Simulation summary

Mn7Pd9 (I4/mmm), at 600 K
functional: r²SCAN
median mean free path Λ of thermal energy carriers: 8.9 nm
v_median of heat-carrying phonons: 2.6 km s⁻¹
median relaxation time τ of the heat carriers: 2.9 ps